First-principles data

## Mo1 N2 Zn1 (space group P6_3mc)
r²SCAN+rVV10 results
ΔEf: -0.49 eV atom⁻¹